DFT results

r2SCAN+rVV10 run on ScC3Bi4 in P3 finished: ΔE_f = -0.17 eV atom⁻¹